When a gold dopant on a gallium site (Au_Ga) in zincblende GaAs (F-43m) (charge 0, spin 1, about C3v symmetry, nucleus: As with 3 Ga at 2.42 to 2.43 Å and 1 Au at 2.47 Å, 2.47 Å from the atom with the most spin) is calculated with PBEsol on HSE06 geometries (remark: the ground state is unsure; sensitive to the k-mesh; rough, as it's sensitive to the k-mesh), the CQ(⁷⁵As) is -46.4 MHz.